Computed values

formula & space group & theory & result \\
\hline
CrNbGe & P-62m, no. 189 & r²SCAN & mean Nb Bader volume 15.7 Å3; mean Cr Bader volume 12.2 Å3; mean Ge Bader volume 18.7 Å3 \\
TlBiSnTe3 & P21/m & r2SCAN+rVV10 & mean Tl Bader volume 32.2 Å3; mean Bi Bader volume 26.1 Å3; mean Sn Bader volume 27.0 Å3; mean Te Bader volume 41.0 Å3 \\
InAg$_3$Ba$_2$Sb$_4$ & P-4m2, no. 115 & r2SCAN+rVV10 & mean Ba Bader volume 28.6 Å3; mean Ag Bader volume 23.0 Å3; mean In Bader volume 25.1 Å3; mean Sb Bader volume 32.4 Å3 \\
Al$_3$GaLa$_4$ & Pmm2, no. 25 & r²SCAN & mean La Bader volume 28.0 Å3; mean Ga Bader volume 33.0 Å3; mean Al Bader volume 30.0 Å3 \\
Cu$_{11}$Ca$_3$ & Immm, no. 71 & r²SCAN & mean Ca Bader volume 14.2 Å3; mean Cu Bader volume 17.1 Å3 \\
IrSr$_3$ & Cmcm, no. 63 & r2SCAN+rVV10 & mean Sr Bader volume 30.4 Å3; mean Ir Bader volume 51.8 Å3 \\
SrNa$_6$Br$_8$ & Fm-3m, no. 225 & r2SCAN+rVV10 & mean Na Bader volume 9.6 Å3; mean Sr Bader volume 18.5 Å3; mean Br Bader volume 42.7 Å3 \\
ZnCu$_2$Ni$_9$ & P4/mmm, no. 123 & r²SCAN & mean Ni Bader volume 10.9 Å3; mean Cu Bader volume 10.5 Å3; mean Zn Bader volume 10.3 Å3 \\
La$_5$GeTe$_4$ & I4/m, no. 87 & r2SCAN+rVV10 & mean La Bader volume 24.6 Å3; mean Ge Bader volume 38.9 Å3; mean Te Bader volume 42.5 Å3 \\
Th2OsAg & P21/m & r²SCAN & mean Th Bader volume 24.1 Å3; mean Os Bader volume 28.0 Å3; mean Ag Bader volume 25.3 Å3 \\
Pa$_2$SrRb$_2$O$_7$ & I4/mmm, no. 139 & r²SCAN & mean Rb Bader volume 27.1 Å3; mean Sr Bader volume 17.9 Å3; mean Pa Bader volume 15.7 Å3; mean O Bader volume 16.6 Å3 \\
La3Co2Ni4 & C2/m & r²SCAN & mean La Bader volume 22.0 Å3; mean Co Bader volume 17.8 Å3; mean Ni Bader volume 18.4 Å3 \\
AlAg$_5$ & Pmmn, no. 59 & r²SCAN & mean Ag Bader volume 17.8 Å3; mean Al Bader volume 12.0 Å3 \\
VTaB$_4$ & P6/mmm, no. 191 & r²SCAN & mean Ta Bader volume 11.1 Å3; mean V Bader volume 8.2 Å3; mean B Bader volume 7.9 Å3 \\
NbCrO$_4$ & I-4m2, no. 119 & r2SCAN+U & mean Cr Bader volume 7.9 Å3; mean Nb Bader volume 9.0 Å3; mean O Bader volume 13.8 Å3 \\
C$_5$H$_9$Cl$_4$FeN$_2$ & P2$_1$, no. 4 & r2SCAN+rVV10 & mean N Bader volume 11.1 Å3; mean H Bader volume 6.2 Å3; mean Fe Bader volume 11.1 Å3; mean C Bader volume 9.9 Å3; mean Cl Bader volume 33.3 Å3 \\
CoUS3 & Pnma & r²SCAN & mean Co Bader volume 10.3 Å3; mean U Bader volume 18.0 Å3; mean S Bader volume 20.6 Å3 \\
NpNiTlS$_3$ & P2$_1$/m, no. 11 & r²SCAN & mean Tl Bader volume 30.5 Å3; mean Ni Bader volume 12.4 Å3; mean Np Bader volume 19.7 Å3; mean S Bader volume 27.8 Å3 \\
Zn$_2$RuSi & P6$_3$/mmc, no. 194 & r²SCAN & mean Ru Bader volume 19.9 Å3; mean Zn Bader volume 13.1 Å3; mean Si Bader volume 12.4 Å3 \\
Rb$_5$SiO$_5$H & C2/m, no. 12 & r²SCAN & mean Rb Bader volume 25.2 Å3; mean H Bader volume 3.6 Å3; mean Si Bader volume 2.9 Å3; mean O Bader volume 18.7 Å3 \\
CuYbK$_2$Cl$_6$ & Fm-3m, no. 225 & r2SCAN+rVV10 & mean K Bader volume 23.2 Å3; mean Yb Bader volume 13.9 Å3; mean Cu Bader volume 10.9 Å3; mean Cl Bader volume 31.0 Å3 \\
Bi$_2$Pd$_4$Ba$_3$ & C2/m, no. 12 & r2SCAN+rVV10 & mean Ba Bader volume 27.9 Å3; mean Pd Bader volume 24.6 Å3; mean Bi Bader volume 33.7 Å3 \\
C$_{16}$H$_{12}$Cl$_2$O$_4$ & P-1, no. 2 & r2SCAN+rVV10 & mean C Bader volume 9.7 Å3; mean H Bader volume 6.2 Å3; mean O Bader volume 16.0 Å3; mean Cl Bader volume 30.1 Å3 \\
CrInCdS$_4$ & Imma, no. 74 & r²SCAN & mean Cd Bader volume 20.7 Å3; mean In Bader volume 14.9 Å3; mean Cr Bader volume 10.1 Å3; mean S Bader volume 25.9 Å3 \\
Pd$_2$LaCa$_3$ & Pmc2$_1$, no. 26 & r²SCAN & mean Ca Bader volume 16.7 Å3; mean La Bader volume 28.5 Å3; mean Pd Bader volume 44.2 Å3 \\
Co$_3$Zr$_2$Ge$_2$ & R3m, no. 160 & r²SCAN & mean Zr Bader volume 13.3 Å3; mean Co Bader volume 13.7 Å3; mean Ge Bader volume 18.3 Å3 \\
NbRb$_6$I$_{12}$ & R-3, no. 148 & r2SCAN+rVV10 & mean Rb Bader volume 29.8 Å3; mean Nb Bader volume 14.3 Å3; mean I Bader volume 55.3 Å3 \\
Ba3NiO5 & I4/mcm & r2SCAN+U & mean Ba Bader volume 22.9 Å3; mean Ni Bader volume 9.2 Å3; mean O Bader volume 15.0 Å3 \\
In$_2$SrTlBr$_5$ & Cmc2$_1$, no. 36 & r2SCAN+rVV10 & mean Tl Bader volume 35.0 Å3; mean Sr Bader volume 19.4 Å3; mean In Bader volume 34.1 Å3; mean Br Bader volume 41.2 Å3 \\
Sc4Cr2Si3C3 & C2/c & r²SCAN & mean Sc Bader volume 10.1 Å3; mean Cr Bader volume 9.9 Å3; mean Si Bader volume 21.9 Å3; mean C Bader volume 13.8 Å3 \\
ScAu2Zn4 & P42/mnm & r²SCAN & mean Sc Bader volume 12.2 Å3; mean Au Bader volume 25.2 Å3; mean Zn Bader volume 13.7 Å3 \\
HfSc$_7$ & Fm-3m, no. 225 & r²SCAN & mean Sc Bader volume 19.3 Å3; mean Hf Bader volume 53.8 Å3 \\